We ran PBEsol + Landauer transport on the asymmetric 48.9° grain boundary (1 -4 0)/(-10 -2 7) (Σ51) in CsCl-type RhAl (remark: the same calculation in r2SCAN missed its lab check on pure metals' clean boundaries) and found that its specific resistance is 4.05 fΩ m², its mean electron reflection probability for incidence from the (1 -4 0) grain is 66.0 %, its mean electron reflection probability for incidence from the (-10 -2 7) grain is 63.2 % and its ballistic Landauer conductance per unit area is 0.1595 ×10¹⁵ S/m².

When the Mo/o-Hf0.5Zr0.5O2/Mo stack in short circuit ((001)-oriented Pca2_1 film, (110)-oriented metal) (10 cation planes thick, ordered alloy, bcc Mo strained to fit the film, abrupt single-domain model, polarization counted from cubic fluorite, at the interface that the polarization points toward) is calculated with r2SCAN+rVV10 (remark: not checked against measurements; the film reconstructed here), the surface density of contacts between the film's O and the electrode's Mo is 11.4 per nm², the shortest O(film)–Mo(electrode) distance is 2.11 angstrom, the ⟨d⟩ of O(film)–Mo(electrode) contacts is 2.17 angstrom, the surface density of contacts between the film's Hf and the electrode's Mo is 13.9 per nm², the shortest Hf(film)–Mo(electrode) distance is 2.79 angstrom and the ⟨d⟩ of Hf(film)–Mo(electrode) contacts is 3.27 angstrom.